Formula & Space group & Method & Remark & Second-order elastic constant C$_{11}$ [GPa] & Second-order elastic constant C$_{12}$ [GPa] & Second-order elastic constant C$_{13}$ [GPa] & Second-order elastic constant C$_{33}$ [GPa] & Second-order elastic constant C$_{44}$ [GPa] \\
\hline
lanthanum scandate & P3m1 & MACE-MPA-0 (machine-learned potential) & doubtful: the cell is unstable against strain in DFT & 152.1 & 132.8 & 62.00 & 117.5 & 45.19 \\
Ni & I4/mmm & DFT-PBE & doubtful: the cell is unstable against strain in DFT & 163.1 & 242.8 & 156.7 & 307.2 & 135.0 \\